DFT results

rev-vdW-DF2 predicts that the MoSi2(110) surface step MoO2Cl2(a) → MoOCl2(a) + O(a) (tetragonal phase, Mo/Si-terminated) (remark: it probably has a faster way to split) has a Mo-O distance in the transition state (breaking bond) of 2.28 Å, a magnitude of the transition state's imaginary frequency (rigid slab) of 133 cm-1, a net Bader charge on the adsorbate in the transition state of -2.14 e and a zero-point correction to the forward barrier of -0.03 eV.